Calculated properties

InN₃Sc₂ (I4/mmm), under biaxial strain of +1.5% in the (001) plane, other dimensions fixed | r2SCAN+rVV10 | energy relative to the unstrained cell 7.254 meV/atom | mean in-plane stress, positive in tension 6.725 GPa
rutile O₂Sn (P4₂/mnm), (001) in-plane biaxial strain of -2% | MACE-MPA-0+D3(BJ) (machine-learned potential) | energy relative to the unstrained cell 8.903 meV/atom | mean in-plane stress, positive in tension -5.960 GPa
F₆NaP (Fm3̄m), (001) in-plane biaxial strain of +3% | vdW-DF-C09 | energy relative to the unstrained cell 6.627 meV/atom | mean in-plane stress, positive in tension 2.221 GPa
SeZn, (111) in-plane biaxial strain of -1% | DFT-PBE | energy relative to the unstrained cell 1.836 meV/atom | mean in-plane stress, positive in tension -1.270 GPa
Ge, under biaxial strain of +1.5% in the (001) plane, other dimensions fixed | MACE-MPA-0 (machine-learned potential) | energy relative to the unstrained cell 5.271 meV/atom | mean in-plane stress, positive in tension 2.311 GPa
GaAlN2 (R-3m), +1.6% uniaxial strain along [0001], other dimensions held | DFT-PBEsol | energy relative to the unstrained cell 4.021 meV/atom | uniaxial stress, positive in tension 9.212 GPa
antifluorite Be₂C, under biaxial strain of +1.6% in the (001) plane, other dimensions fixed | DFT-PBE | energy relative to the unstrained cell 5.400 meV/atom | mean in-plane stress, positive in tension 8.816 GPa
ordered Si₀.₅Ge₀.₅ (P3̄m1), (0001) in-plane biaxial strain of +1% | PET-OMat-S (machine-learned potential) | energy relative to the unstrained cell 2.466 meV/atom | mean in-plane stress, positive in tension 1.763 GPa